Calculated properties

At the DFT-HSE06 level, a (100) slab of Nb-Mo-Ru compound Nb₆MoRu in I4/mmm (4.5 Å thick film) shows a density of states within about 0.2 eV of the Fermi level of 0.876 states/eV per atom.
According to v2-sregTM, the V_Pt⁰ defect in Sr-Pt-Zn compound SrPtZn in P4/nmm (simulation box of 24 atoms) has a density of states within about 0.4 eV of the Fermi level of 0.454 states/eV per atom.
According to DFT (LDA), a (11-20) thin film of RbScS₂ (rubidium scandium sulfide) (around 10 Å in thickness) has an electron affinity of 2.92 eV.
According to DFT-r2SCAN, Ca₂MgTeS₂ in Immm (remark: doubtful) has an electron effective mass of 0.45 electron masses.
At the DFT-r2SCAN level, the P_N defect (site 4 of 4) in Ta₃Nb₅C₄N₄ in Cm (1/12 substitution) shows a substitution energy of 2.76 eV.
At the DFT-r2SCAN level, a (110) thin film of Ta-Nb-Pt compound Ta₅Nb₄Pt (approx. thickness: 9 Å, orientation: {110} (parent cubic basis), substitution: Hf for outermost Nb) shows a density of states within about 0.2 eV of the Fermi level of 1.192 states/eV per atom.
According to HISS, the Ir-In compound Ir₂In₃ in P-3m1 has a density of states within about 0.2 eV of the Fermi level of 0.485 states/eV per atom.
At the DFT-HSE06 level, a (11-20) slab of Sc-Au-In compound ScAuIn in P-6m2 (7.0 Å thick film) shows a work function of 4.12 eV.